Formula	Symmetry	Functional	Density of states within about 0.4 eV of the Fermi level [states/eV per atom]
rhombohedral V$_2$Mo$_3$	R-3m	optPBE-vdW	0.670
Nb4GaTe6Se2	Imm2	DFT (PBEsol)	0.515